Calculated properties

K$_{2}$SnTe$_{3}$ (111) surface (space group Cmce, No. 64)
functional: r²SCAN+rVV10
specific surface energy: 0.4 J m-2